Crystal & Space group & Case & Method & Remark & Result \\
\hline
m-phase HfO$_2$(010) film between TiN(001) contacts & - & mean line of the regular Ti atoms inside the electrode in a stack & PBEsol ΔSCF on r2SCAN geometries & one small model of the interface; the stack has a lower, rebuilt form & Ti 2p3/2 core-level binding energy referenced to E$_F$ and calibrated against one experimental peak 455.52 eV \\
4H-SiC & - & complex formed by a vacant carbon site and titanium replacing silicon (VC–TiSi), 4H polytype, charge -1, spin 1/2, on the hexagonal site of C and the quasi-cubic site of Si, about Cs symmetry, nucleus: Ti with 3 C at 2.07 to 2.19 Å and 1 Si at 2.63 Å, part of the defect and with the most spin & HSE06 hybrid DFT & not checked against measurements & ⁴⁷Ti quadrupolar coupling constant -4.64 MHz; nuclear quadrupole coupling asymmetry η 0.46 \\
the gas-phase dissociative ionization e⁻ + Ru(OAc)2 → Ru(OAc) + OAc⁺ (rearranged) + 2 e⁻ & - & - & ωB97M-V//ωB97X-D3(BJ) & not checked against measurements & thermochemical threshold at 0 K 12.16 eV \\
amorphous SiO$_2$ with a surface concentration of 1.4 free –OH sites/nm² & - & etch step (*O)3SiF + HF(g) → (*O)2SiF2 + *OH (HF breaking the Si-O back bond, with a neighbouring group of the surface as the proton's relay), Si center, neighbors before reaction F (1.58 Å), O (1.62 Å), O (1.64 Å) and O (1.66 Å), scission of the 1.62 Å bond, 1.45 nm² cell & transition-state theory on HSE06-D3(BJ)//r2SCAN+rVV10 with a ωB97M-V cluster correction & r2SCAN+rVV10 missed its lab check on barriers; one patch of a glass that a learned potential made; one site of one small amorphous model; the surface is metastable, as it has a lower form & log10(r/s⁻¹) for barrier crossing per vacant site from the gas at 1 Torr and 25 °C -18.8; log10(r/s⁻¹) for barrier crossing per vacant site from the gas at 1 Torr and 250 °C -9.7; log10(r/s⁻¹) for barrier crossing per vacant site from the gas at 1 Torr and 600 °C -4.7; log10 of the elementary-step rate constant in s⁻¹ from the adsorbed state at T = 25 °C -14.8; log10 of the elementary-step rate constant in s⁻¹ from the adsorbed state at T = 250 °C -3.3; log10 of the elementary-step rate constant in s⁻¹ from the adsorbed state at T = 600 °C 2.8 \\
gaseous Mo(NtBu)(NMe2) & - & name: (tert-butylimido)(dimethylamido)molybdenum & ωB97X-D3(BJ) & - & shortest centre–ligand Mo–N bond distance 1.729 Å; max. central atom-ligand distance d(Mo-N) 1.971 Å; N–Mo–N angle 140 ° \\
O-deficient, Dy-doped monoclinic ZrO$_2$ (P21/c), 12.5% of cation sites holding Dy and 3.12% of O sites empty for charge neutrality & - & zero pressure, one Zr$_{28}$Dy$_4$O$_{62}$ SQS & HSE06 hybrid DFT & - & ⟨ε^S⟩, static relative permittivity 19.2; smallest principal value of ε$_r$^S (static) 16.7; intermediate principal static dielectric constant at constant strain 19.6; maximum principal value of the clamped static dielectric tensor (constant strain) 21.2 \\
NH$_2$/H-terminated AlN(10-10), with one NH$_2$ per surface Al and one H per surface N & - & reaction N-AlMeCl* + NH3 → N-AlCl(NH2)* + CH4 (co-reactant's ligand exchange; following N-H* + AlMe2Cl → N-AlMeCl* + CH4; the grafted Al is bonded to one N and one NH2 of the surface), 0.93 nm² surface cell & transition-state theory on RPBE//r2SCAN+rVV10 & r2SCAN+rVV10 missed its lab check on barriers & log10(rate/s⁻¹) per free site from the gas at 1 Torr, 100 °C -17.7; log10(rate/s⁻¹) per free site from the gas at 1 Torr, 200 °C -13.4; log10(rate/s⁻¹) per free site from the gas at 1 Torr, 300 °C -10.6; log10(rate/s⁻¹) per free site from the gas at 1 Torr, 400 °C -8.5 \\
a parallel bilayer of BN in Ab Ab stacking & - & under a vertical pressure of 2 GPa, sites lettered from the bottom, anions in capitals & optB86b-vdW & not checked against measurements; sensitive to the choice of valence shells & energy (enthalpy) relative to Ab Bc stacking 45.59 meV per unit cell; interlayer gap Δz between the interfacial atomic planes 3.375 Å \\
a-InGaZnO$_4$ & - & Ga atom (bonded to 5 O; 2.67 Å from the defect) at interstitial H (charge -1; as a hydroxyl; nearest metals Zn at 2.3 Å, Ga at 2.3 Å, In at 2.6 Å, Ga at 2.7 Å and Ga at 3.2 Å) & HSE06 on r2SCAN geometries & such values missed their lab check; a learned potential made the glass; it may ionize in a larger cell; metals trap two of the electrons, and in HSE06 such forms are almost never as stable as charge +1; includes a lasting rearrangement of the glass & ⁷¹Ga NMR quadrupolar coupling parameter C_Q 22.7 MHz \\
TiN(111), with a full layer of O in the places of the next N, and H on one O in three & - & reaction O-H* + Hf(NMe2)4 → O-Hf(NMe2)3* + HNMe2 (Hf(NMe2)4 = tetrakis(dimethylamido)hafnium) at a full inhibitor layer of trimethoxy(propyl)silane (bound by Si(nPr)(OMe)3 + H* → SiC5H13O2* + CH4O; 1.8 per nm²), 1.62 nm² cell, gas at 10 Pa & transition-state theory on r2SCAN+rVV10 & not checked against measurements; an unconfirmed saddle; with estimated vibrations & Arrhenius activation energy of the reaction from the adsorbed state at 250 °C 2.56 eV; log10(A / s⁻¹) for the reaction from the adsorbed state at 250 °C 9.9; log10[k(250 °C)/s⁻¹] for the adsorbed precursor state reacting -14.8; log10 of the reactive uptake coefficient at 250 °C -25.4 \\
H-doped bcc Mo Σ75 (3 -4 0)/(2 -11 10) 52.2° asymmetric GB & - & lowest-lying configuration found, 2.69 solute atoms nm⁻² & PBEsol + Landauer transport & the same calculation in r2SCAN missed its lab check on pure metals' clean boundaries & added area-specific resistance vs. the undoped boundary 0.025 fΩ m²; RA 0.931 fΩ m²; mean electron reflection probability for incidence from the (3 -4 0) grain 53.4 %; mean electron reflection probability for incidence from the (2 -11 10) grain 52.7 %; specific Landauer conductance (per unit area) 0.5703 ×10¹⁵ S/m² \\
ZrSi$_2$ & Cmcm & vacant silicon site (VSi) & RPBE & the same calculation in r2SCAN missed its lab check on diffusion in compounds & c-axis diffusion activation energy Q, E$_f$ + E$_m$, stoichiometric composition at 300 °C 1.35 eV \\